Calculated properties

Crystal  Case  Method  Remark  Energy relative to the unstrained cell [meV/atom]  Mean in-plane stress, positive in tension [N/m]
CdO  sheet, -1.2% biaxial strain in its plane  DFT-LDA  doubtful  5.014  -1.197